Simulation summary

LaBa2SbO6 (R-3, #148), (0001) plane strained biaxially by -2% / PET-OMat-S (machine-learned potential) / lowest zone-centre optic mode frequency (negative when imaginary): -56.45 1/cm